DFT results

Within r2SCAN, Ba2ZnGa4Al3 (P-4m2) is found to have a mean net atomic charge of Ba from Bader analysis of 1.17 e, a mean net atomic charge of Zn from Bader analysis of -0.15 e, a mean net atomic charge of Ga from Bader analysis of -1.12 e and a mean net atomic charge of Al from Bader analysis of 0.76 e.
LaRu2Ga2 (I4/mmm) was studied in r2SCAN, where its lanthanum 5d density of states at the Fermi energy per eV per lanthanum atom equals 0.25, its lanthanum 4f density of states at the Fermi energy per eV per lanthanum atom equals 0.082, its ruthenium 4d density of states at the Fermi energy per eV per ruthenium atom equals 1.02, its gallium 4s density of states at the Fermi energy per eV per gallium atom equals 0.026 and its gallium 4p density of states at the Fermi energy per eV per gallium atom equals 0.41.
Within r2SCAN, BaSrMg2 (Cm) is found to have a theoretical Eg of 0.00 eV.
Within r2SCAN, SrLa2Cu6 (P6/mmm) is found to have a dNN(Cu–Cu) of 2.44 Å, a La–Cu nearest-neighbor distance of 3.17 Å and a Sr–Cu nearest-neighbor distance of 3.18 Å.
CuZrTe2 (P2_1/m) was studied in r2SCAN+rVV10, where its density of states at the Fermi level with spin-orbit coupling equals 0.37 per eV per atom.
Cu5In (P4/mmm) was studied in r2SCAN, where its mean Bader basin volume V_Bader of Cu equals 12.3 Å^3 and its mean Bader basin volume V_Bader of In equals 17.5 Å^3.
Within r2SCAN, SrIr3Ge7 (R-3c) is found to have a strontium 4d density of states at the Fermi energy per eV per strontium atom of 0.22, an iridium 5d density of states at the Fermi energy per eV per iridium atom of 0.25, a germanium 4s density of states at the Fermi energy per eV per germanium atom of 0.037 and a germanium 4p density of states at the Fermi energy per eV per germanium atom of 0.24.
BaRuAl3 (Pm-3m) was studied in r2SCAN, where its reflectivity at 450 nm equals 46 %, its reflectivity at 550 nm equals 42 %, its reflectivity at 633 nm equals 38 % and its reflectivity at 650 nm equals 38 %.
Within r2SCAN, Ag3ReBr2F6 (C2/m) is found to have a 4d orbital population per Ag atom (occupied states) of 9.9, an Ag 4d-band center vs. VBM (occupied states) of -2.34 eV, a 5d orbital population per Re atom (occupied states) of 4.0, a Re 5d-band center vs. VBM (occupied states) of -5.09 eV, a 4p orbital population per Br atom (occupied states) of 5.5 and a Br 4p-band center vs. VBM (occupied states) of -2.88 eV.
Within r2SCAN+U, NaUO2Br2 (Amm2) is found to have a net magnetization of 0.00 Bohr magnetons per atom.
Ba8Bi4OF2 (I4/mmm) was studied in r2SCAN+rVV10, where its G equals 21.7 GPa, its modulus of elasticity equals 54.6 GPa, its Poisson's ratio (μ) equals 0.26, its density ρ equals 6.30 g cm⁻³, its bulk modulus B equals 37.6 GPa and its universal anisotropic index equals 0.29.
Within r2SCAN+rVV10, KHg2InBr8 (P-1) is found to have a theoretical Eg (direct) of 2.47 eV and a theoretical SOC-corrected band gap of 2.27 eV.